Calculated properties

| compound | space group | system | method | result |
|---|---|---|---|---|
| B2NP | P-4m2 | - | BEEF-vdW | lowest Γ-point phonon frequency excluding acoustic modes (imaginary reported as negative) 261.4 cm-1 |
| Sn3PtS7Te | R3m | Cr atom occupying a Pt lattice site (Cr_Pt), 1 in 4 | DD-r2SCANH | net magnetic moment of the simulation cell (spin only) 2 μ_B; maximum local spin moment 2.941 μ_B |